the gas-phase reaction GaMe2(NHiPr) → GaMe2 + NHiPr was studied in a collision-limit estimate on ωB97M(2)//PBE0-D3(BJ) (remark: not checked against measurements), where its log10 of an upper bound on the high-pressure rate constant in s⁻¹ at 200 °C equals -21.4, its log10 of an upper bound on the high-pressure rate constant in s⁻¹ at 300 °C equals -14.1 and its log10 of an upper bound on the high-pressure rate constant in s⁻¹ at 400 °C equals -9.1.
the gas-phase reaction SF5 → SF4 + F was studied in a collision-limit estimate on ωB97M-V//PBE0-D3(BJ) (remark: not checked against measurements), where its log10 of an upper bound on the high-pressure rate constant in s⁻¹ at 200 °C equals 0.2, its log10 of an upper bound on the high-pressure rate constant in s⁻¹ at 300 °C equals 3.2 and its log10 of an upper bound on the high-pressure rate constant in s⁻¹ at 400 °C equals 5.3.
Within a collision-limit estimate on r2SCAN-D4//PBE0-D3(BJ), the gas-phase reaction [Y(OMe)3]2 → 2 Y(OMe)3 (remark: not checked against measurements) is found to have a log10 of an upper bound on the high-pressure rate constant in s⁻¹ at 200 °C of -6.0, a log10 of an upper bound on the high-pressure rate constant in s⁻¹ at 300 °C of -1.2 and a log10 of an upper bound on the high-pressure rate constant in s⁻¹ at 400 °C of 2.2.
the gas-phase reaction SnMe3(dmp) → SnMe3 + dmp (dmp: 3-dimethylaminopropyl) was studied in a collision-limit estimate on r2SCAN-D4//PBE0-D3(BJ) (remark: not checked against measurements), where its log10 of an upper bound on the high-pressure rate constant in s⁻¹ at 200 °C equals -7.5, its log10 of an upper bound on the high-pressure rate constant in s⁻¹ at 300 °C equals -2.5 and its log10 of an upper bound on the high-pressure rate constant in s⁻¹ at 400 °C equals 0.9.
Within a collision-limit estimate on r2SCAN-D4//PBE0-D3(BJ), the gas-phase reaction YCp3(NMe3) → YCp3 + NMe3 (remark: not checked against measurements) is found to have a log10 of an upper bound on the high-pressure rate constant in s⁻¹ at 200 °C of 12.8.
Within a collision-limit estimate on ωB97M-V//PBE0-D3(BJ), the gas-phase reaction PbCl → Pb + Cl (remark: not checked against measurements; spin-orbit coupling is treated only roughly) is found to have a log10 of an upper bound on the high-pressure rate constant in s⁻¹ at 200 °C of -20.2, a log10 of an upper bound on the high-pressure rate constant in s⁻¹ at 300 °C of -14.2 and a log10 of an upper bound on the high-pressure rate constant in s⁻¹ at 400 °C of -10.0.
Within a collision-limit estimate on ωB97M(2)//PBE0-D3(BJ), the gas-phase reaction InCl2(OAc) → InCl2 + OAc (remark: not checked against measurements) is found to have a log10 of an upper bound on the high-pressure rate constant in s⁻¹ at 200 °C of -24.8, a log10 of an upper bound on the high-pressure rate constant in s⁻¹ at 300 °C of -17.0 and a log10 of an upper bound on the high-pressure rate constant in s⁻¹ at 400 °C of -11.6.
the gas-phase reaction Ru(cod)(CO)3 → Ru(cod)(CO)2 + CO (cod: 1,5-cyclooctadiene) was studied in a collision-limit estimate on CCSD(T)//PBE0-D3(BJ) (remark: not checked against measurements), where its log10 of an upper bound on the high-pressure rate constant in s⁻¹ at 200 °C equals 3.3, its log10 of an upper bound on the high-pressure rate constant in s⁻¹ at 300 °C equals 5.8 and its log10 of an upper bound on the high-pressure rate constant in s⁻¹ at 400 °C equals 7.6.
Within a collision-limit estimate on CCSD(T)//PBE0-D3(BJ), the gas-phase reaction NBr2 → NBr + Br (remark: not checked against measurements) is found to have a log10 of an upper bound on the high-pressure rate constant in s⁻¹ at 200 °C of -0.7, a log10 of an upper bound on the high-pressure rate constant in s⁻¹ at 300 °C of 2.2 and a log10 of an upper bound on the high-pressure rate constant in s⁻¹ at 400 °C of 4.2.
the gas-phase reaction NbO(NH2)3 → NbO(NH2)2 + NH2 was studied in a collision-limit estimate on ωB97M(2)//PBE0-D3(BJ) (remark: not checked against measurements), where its log10 of an upper bound on the high-pressure rate constant in s⁻¹ at 200 °C equals -25.4, its log10 of an upper bound on the high-pressure rate constant in s⁻¹ at 300 °C equals -17.9 and its log10 of an upper bound on the high-pressure rate constant in s⁻¹ at 400 °C equals -12.6.
Within a collision-limit estimate on PBE0-D3(BJ), the gas-phase reaction ScCp2(SiMe3) → ScCp2 + SiMe3 (remark: not checked against measurements) is found to have a log10 of an upper bound on the high-pressure rate constant in s⁻¹ at 200 °C of -3.5, a log10 of an upper bound on the high-pressure rate constant in s⁻¹ at 300 °C of 0.5 and a log10 of an upper bound on the high-pressure rate constant in s⁻¹ at 400 °C of 3.3.
Within a collision-limit estimate on CCSD(T)//PBE0-D3(BJ), the gas-phase reaction [Li(OEt)]2 → 2 Li(OEt) (remark: not checked against measurements) is found to have a log10 of an upper bound on the high-pressure rate constant in s⁻¹ at 200 °C of -8.0, a log10 of an upper bound on the high-pressure rate constant in s⁻¹ at 300 °C of -3.3 and a log10 of an upper bound on the high-pressure rate constant in s⁻¹ at 400 °C of 0.0.
the gas-phase reaction CF2Cl2 → CFCl2 + F was studied in a collision-limit estimate on r2SCAN-D4//PBE0-D3(BJ) (remark: not checked against measurements), where its log10 of an upper bound on the high-pressure rate constant in s⁻¹ at 200 °C equals -32.9, its log10 of an upper bound on the high-pressure rate constant in s⁻¹ at 300 °C equals -24.0 and its log10 of an upper bound on the high-pressure rate constant in s⁻¹ at 400 °C equals -17.8.
Within a collision-limit estimate on ωB97M-V//PBE0-D3(BJ), the gas-phase reaction PtCl2(PMe3)2 → PtCl(PMe3)2 + Cl (remark: not checked against measurements) is found to have a log10 of an upper bound on the high-pressure rate constant in s⁻¹ at 200 °C of -25.8, a log10 of an upper bound on the high-pressure rate constant in s⁻¹ at 300 °C of -18.2 and a log10 of an upper bound on the high-pressure rate constant in s⁻¹ at 400 °C of -12.9.
the gas-phase reaction TeMe(NEtMe) → TeMe + NEtMe was studied in a collision-limit estimate on ωB97M-V//PBE0-D3(BJ) (remark: not checked against measurements; spin-orbit coupling is treated only roughly), where its log10 of an upper bound on the high-pressure rate constant in s⁻¹ at 200 °C equals 0.9, its log10 of an upper bound on the high-pressure rate constant in s⁻¹ at 300 °C equals 4.0 and its log10 of an upper bound on the high-pressure rate constant in s⁻¹ at 400 °C equals 6.2.
Within a collision-limit estimate on PBE0-D3(BJ), the gas-phase reaction Hf(OMe)3(OiPr) → Hf(OMe)3 + OiPr (remark: not checked against measurements) is found to have a log10 of an upper bound on the high-pressure rate constant in s⁻¹ at 200 °C of -31.3, a log10 of an upper bound on the high-pressure rate constant in s⁻¹ at 300 °C of -22.1 and a log10 of an upper bound on the high-pressure rate constant in s⁻¹ at 400 °C of -15.6.